We ran DFT (r2SCAN) on LaIn₅Al (#123) and found that its CIE L* is 86, its CIELAB a* is 1, its b* is 4 and its chroma C* is 4.

We ran DFT (r2SCAN) on VZn (#67) and found that its V 3d partial density of states at the Fermi level per eV per V atom is 0.78 and its Zn 3d partial density of states at the Fermi level per eV per Zn atom is 0.010.

When CaAgGa₃ (#63) is calculated with DFT (r2SCAN), the unscreened free-electron (Drude) plasma energy is 5.49 eV, the smallest eigenvalue of the unscreened plasma frequency tensor is 5.06 eV, the lowest plasmon energy is 12.51 eV, the plasmonic quality factor −ε1/ε2 at 633 nm is 0.24, the solar absorptance αs (opaque) is 34 % and the visible transmittance T_vis at a film thickness of 10 nm is 26 %.

We ran r²SCAN+U+rVV10 on Rb₂NiI₅ (#107) and found that its mean net atomic charge of Rb from Bader analysis is 0.84 e, its mean net atomic charge of Ni from Bader analysis is 0.67 e and its mean net atomic charge of I from Bader analysis is -0.47 e.